As2 Ga1 Ni7 (No. 139)
functional: DFT-r2SCAN
As NQCC (absolute value): 4.55 MHz
frequency of the uppermost As NQR line: 2.27 MHz

C14H16BrNO4 (P21)
functional: r²SCAN+rVV10
Br NQCC (absolute value): 547 MHz
frequency of the uppermost Br NQR line: 274 MHz

Ir2Zn2Ga (P4/mbm)
functional: DFT-r2SCAN
Ga NQCC (absolute value): 84.6 MHz
frequency of the uppermost Ga NQR line: 42.3 MHz

C4H16In2N2S7Sb2 (C2/c)
functional: r²SCAN+rVV10
In NQCC (absolute value): 71.9 MHz
frequency of the uppermost In NQR line: 11.0 MHz
Vzz at the Sb nucleus: -26.1 ×10²¹ V/m²
asymmetry parameter of the electric field gradient at Sb: 0.04
Sb NQCC (absolute value): 342 MHz
frequency of the uppermost Sb NQR line: 103 MHz

Mo4 Na4 O16 Zr1 (No. 88)
functional: DFT-r2SCAN
Zr NQCC (absolute value): 17.4 MHz
frequency of the uppermost Zr NQR line: 5.21 MHz
Vzz at the Mo nucleus: -5.61 ×10²¹ V/m²
asymmetry parameter of the electric field gradient at Mo: 0.70
Mo NQCC (absolute value): 2.98 MHz
frequency of the uppermost Mo NQR line: 0.830 MHz

Ge1 O5 Ru1 Sr1 (No. 15)
functional: DFT-r2SCAN
Ge NQCC (absolute value): 7.40 MHz
frequency of the uppermost Ge NQR line: 1.23 MHz
Vzz at the Ru nucleus: 5.27 ×10²¹ V/m²
asymmetry parameter of the electric field gradient at Ru: 0.31
Ru NQCC (absolute value): 58.6 MHz
frequency of the uppermost Ru NQR line: 17.3 MHz

Rb2Zn2SnTe4 (C2/m)
functional: r²SCAN+rVV10
Zn NQCC (absolute value): 8.82 MHz
frequency of the uppermost Zn NQR line: 2.56 MHz
Vzz at the Sn nucleus: 10.4 ×10²¹ V/m²
asymmetry parameter of the electric field gradient at Sn: 0.04

Bi1 In2 O8 Sb1 (No. 65)
functional: DFT-r2SCAN
In NQCC (absolute value): 106 MHz
frequency of the uppermost In NQR line: 16.1 MHz
Vzz at the Sb nucleus: 11.4 ×10²¹ V/m²
asymmetry parameter of the electric field gradient at Sb: 0.93
Sb NQCC (absolute value): 149 MHz
frequency of the uppermost Sb NQR line: 39.9 MHz

In1 Mn2 Zr2 (No. 65)
functional: DFT-r2SCAN
Mn NQCC (absolute value): 28.1 MHz
frequency of the uppermost Mn NQR line: 7.53 MHz
Vzz at the In nucleus: 12.6 ×10²¹ V/m²
asymmetry parameter of the electric field gradient at In: 0.24
In NQCC (absolute value): 235 MHz
frequency of the uppermost In NQR line: 38.9 MHz

Ga3 Mg3 Pd1 Pt2 (No. 189)
functional: DFT-r2SCAN
Pd NQCC (absolute value): 111 MHz
frequency of the uppermost Pd NQR line: 33.4 MHz
Vzz at the Ga nucleus: 5.00 ×10²¹ V/m²
asymmetry parameter of the electric field gradient at Ga: 0.34
Ga NQCC (absolute value): 20.7 MHz
frequency of the uppermost Ga NQR line: 10.5 MHz

I6 K2 Mn1 Sn1 (No. 148)
functional: r²SCAN+U+rVV10
Mn NQCC (absolute value): 2.53 MHz
frequency of the uppermost Mn NQR line: 0.758 MHz
Vzz at the Sn nucleus: 1.14 ×10²¹ V/m²
asymmetry parameter of the electric field gradient at Sn: 0.11
Vzz at the I nucleus: 32.1 ×10²¹ V/m²
asymmetry parameter of the electric field gradient at I: 0.15

Rb2 Se4 Sr1 Th1 (No. 10)
functional: r²SCAN+rVV10
Th NQCC (absolute value): 1290 MHz
frequency of the uppermost Th NQR line: 344 MHz

Ge2 K1 Pt5 (No. 71)
functional: DFT-r2SCAN
Ge NQCC (absolute value): 44.8 MHz
frequency of the uppermost Ge NQR line: 7.35 MHz

Al1 Ca2 Zn1 (No. 38)
functional: DFT-r2SCAN
Al NQCC (absolute value): 10.1 MHz
frequency of the uppermost Al NQR line: 2.87 MHz

Ba2 Hf1 S2 Te2 (No. 139)
functional: r²SCAN+rVV10
Hf NQCC (absolute value): 714 MHz
frequency of the uppermost Hf NQR line: 153 MHz
Vzz at the Te nucleus: 7.00 ×10²¹ V/m²
asymmetry parameter of the electric field gradient at Te: 0.00
Vzz at the S nucleus: 1.23 ×10²¹ V/m²
asymmetry parameter of the electric field gradient at S: 0.04

As2 Eu1 Pa1 (No. 166)
functional: r²SCAN+rVV10
As NQCC (absolute value): 7.18 MHz
frequency of the uppermost As NQR line: 3.59 MHz

Ti2Nb5Mo (I4/mmm)
functional: DFT-r2SCAN
Mo NQCC (absolute value): 0.654 MHz
frequency of the uppermost Mo NQR line: 0.196 MHz

Hf1 Rh3 Zn2 (No. 164)
functional: DFT-r2SCAN
Zn NQCC (absolute value): 0.804 MHz
frequency of the uppermost Zn NQR line: 0.241 MHz

yavapaiite-type BaGe(PO4)2 (No. 12)
functional: DFT-r2SCAN
Ge NQCC (absolute value): 12.5 MHz
frequency of the uppermost Ge NQR line: 2.03 MHz
Vzz at the P nucleus: -2.65 ×10²¹ V/m²
asymmetry parameter of the electric field gradient at P: 0.07

Al1 P1 Ru2 (No. 63)
functional: DFT-r2SCAN
Al NQCC (absolute value): 1.49 MHz
frequency of the uppermost Al NQR line: 0.448 MHz
Vzz at the P nucleus: -2.11 ×10²¹ V/m²
asymmetry parameter of the electric field gradient at P: 0.41

C10H2I2O2S2 (P21/c)
functional: r²SCAN+rVV10
O NQCC (absolute value): 10.9 MHz
frequency of the uppermost O NQR line: 3.25 MHz
Vzz at the S nucleus: 16.5 ×10²¹ V/m²
asymmetry parameter of the electric field gradient at S: 0.42
S NQCC (absolute value): 27.6 MHz
frequency of the uppermost S NQR line: 14.2 MHz

CsAlPH (P63mc)
functional: DFT-r2SCAN
H NQCC (absolute value): 0.061 MHz
frequency of the uppermost H NQR line: 0.045 MHz

Al5 Pd2 Zr1 (No. 139)
functional: DFT-r2SCAN
Pd NQCC (absolute value): 3.00 MHz
frequency of the uppermost Pd NQR line: 0.901 MHz

Co2 Mg1 Nb2 (No. 127)
functional: DFT-r2SCAN
Nb NQCC (absolute value): 46.9 MHz
frequency of the uppermost Nb NQR line: 7.58 MHz
Vzz at the Co nucleus: 4.20 ×10²¹ V/m²
asymmetry parameter of the electric field gradient at Co: 0.37
Co NQCC (absolute value): 42.7 MHz
frequency of the uppermost Co NQR line: 9.02 MHz